Computed values

monoclinic SrRhPdBi₂ (P2₁/m) was studied in r2SCAN+rVV10, where its width of the photon-energy range with hyperbolic dispersion equals 0.00 eV and its average interband contribution to Im(ε) in the 800–2500 nm range equals 32.
Within DFT-r2SCAN, tetragonal Ca₂Rh₄ZnGa₃ (P4̄m2) is found to have a width of the photon-energy range with hyperbolic dispersion of 0.00 eV and an average interband contribution to Im(ε) in the 800–2500 nm range of 44.
Within DFT-r2SCAN, hexagonal TmPdSn (P6̄2m) is found to have a width of the photon-energy range with hyperbolic dispersion of 0.00 eV and an average interband contribution to Im(ε) in the 800–2500 nm range of 23.
orthorhombic Hf₃RhCu₂ (Cmmm) was studied in DFT-r2SCAN, where its width of the photon-energy range with hyperbolic dispersion equals 0.00 eV and its average interband contribution to Im(ε) in the 800–2500 nm range equals 45.
Within r2SCAN+rVV10, monoclinic Y₄SiPTe₂ (P2/m) is found to have a width of the photon-energy range with hyperbolic dispersion of 0.12 eV and an average interband contribution to Im(ε) in the 800–2500 nm range of 2.2.
Within DFT-r2SCAN, tetragonal SrCrIn₅ (P4/mmm) is found to have a width of the photon-energy range with hyperbolic dispersion of 0.00 eV and an average interband contribution to Im(ε) in the 800–2500 nm range of 51.
Within DFT-r2SCAN, rhombohedral YNi₄ZnGa₂ (R3̄m) is found to have a width of the photon-energy range with hyperbolic dispersion of 0.00 eV and an average interband contribution to Im(ε) in the 800–2500 nm range of 43.
Within DFT-r2SCAN, tetragonal Y₂MgAg₂ (P4/mbm) is found to have a width of the photon-energy range with hyperbolic dispersion of 0.00 eV and an average interband contribution to Im(ε) in the 800–2500 nm range of 33.
Within DFT-r2SCAN, tetragonal Ta₃Nb₄Rh (P4/mmm) is found to have a width of the photon-energy range with hyperbolic dispersion of 0.00 eV and an average interband contribution to Im(ε) in the 800–2500 nm range of 60.
orthorhombic LaPtAu (Pmma) was studied in DFT-r2SCAN, where its width of the photon-energy range with hyperbolic dispersion equals 0.00 eV and its average interband contribution to Im(ε) in the 800–2500 nm range equals 32.
Within DFT-r2SCAN, tetragonal Ba₂Ag₃AuIn₄ (P4̄m2) is found to have a width of the photon-energy range with hyperbolic dispersion of 0.00 eV and an average interband contribution to Im(ε) in the 800–2500 nm range of 35.
ScIr3 (I4/mmm) was studied in DFT-r2SCAN, where its width of the photon-energy range with hyperbolic dispersion equals 0.00 eV and its average interband contribution to Im(ε) in the 800–2500 nm range equals 59.